DFT results

At the TASK level, Al<sub>7</sub>P<sub>4</sub>As<sub>3</sub> [R3m, #160] shows a conduction-band effective mass of 0.33 m₀.
According to r2SCAN+rVV10, LaSn [Pm-3m, #221] has an atomic volume of 30.9 Å3/atom.
At the rMS-RPBEl level, AgNi<sub>4</sub>Sn [F-43m, #216] shows a N(E) within ~0.2 eV of E<sub>F</sub> of 1.055 states/eV per atom.
At the AM05 level, Cd<sub>2</sub>Sn<sub>2</sub>STe<sub>3</sub> [Pmmm, #47] shows a formation energy from the elements of -0.29 eV atom⁻¹.
According to MACE-MPA-0 (machine-learned potential), BeMnTe2 [I-42d] (remark: not the ground state) has a C<sub>44</sub> of 29.92 GPa, a Poisson's ratio ν<sub>H</sub> in the Hill approximation of 0.294, an aggregate compressional wave velocity V<sub>P</sub> of 4.049 km/s, a transverse sound velocity v<sub>t</sub> of the polycrystalline aggregate of 2.188 km/s and a Debye temperature Θ<sub>D</sub> from the average sound velocity of 240.7 K.
At the SevenNet-l3i5 (machine-learned potential) level, orthorhombic Cu₂HgSnTe₄ [Aem2, orthorhombic] shows an isotropic shear modulus μ (Hill approximation) of 13.94 GPa, a Young's modulus (Voigt–Reuss–Hill average) of 37.61 GPa, a highest Γ-point phonon frequency of the simulation cell of 169.2 cm⁻¹, a relative energy E<sub>rel</sub> (reference: I-42m ordering) of 9.567 meV per atom, a Poisson's ratio ν<sub>H</sub> in the Hill approximation of 0.349 and an aggregate compressional wave velocity V<sub>P</sub> of 3.063 km/s.
At the r2SCAN level, La<sub>6</sub>SbBi<sub>5</sub> [C2/m, #12] ([100] axis strained uniaxially by -0.75%) shows a longest Sb–neighbour distance in the first coordination sphere of 3.296 Å and an average strain perpendicular to the loading direction of 0.229 %.
According to GW (G0W0 from r2SCAN), Ga<sub>5</sub>InP<sub>4</sub>Sb<sub>2</sub> [Pmm2, #25] has a calculated band-gap energy of 1.14 eV.
At the r2SCANh level, ZnY<sub>2</sub>SiN<sub>4</sub> [I-42m, #121] (using the ZnY<sub>2</sub>GeN<sub>4</sub> cell parameters) shows a calculated direct band gap of 2.574 eV.
At the HSE06+D3 level, C<sub>7</sub>H<sub>8</sub>Se [P2<sub>1</sub>, #4] shows an atomic volume of 10.9 Å3/atom.
At the mBEEF level, Li<sub>2</sub>SiTeO<sub>6</sub> [R3, #146] shows an atomic volume of 9.8 Å3/atom.
At the r2SCAN level, TaCr2C [Cmmm] shows a lowest zone-center optical phonon frequency (negative if imaginary) of 132.7 cm⁻¹.